DFT results

With LAK with a full core hole on r2SCAN geometries, we obtain for an O atom (neighbours Zn at 2.11 Å (which has 5 O), In at 2.14 Å (6 O), In at 2.16 Å (5 O), In at 2.23 Å (6 O)) in amorphous indium zinc oxide with an atomic In:Zn ratio of 5:1 (defect-free, quenched sample 6, 1 eV broadening, energy scale calibrated to ZnO's measured peak) (remark: not checked against measurements; a learned potential made the glass) a peak cross-section of the O K-edge absorption (1st of 2 peaks) of 1.20 Mb and a peak cross-section of the O K-edge absorption (2nd of 2 peaks) of 0.68 Mb.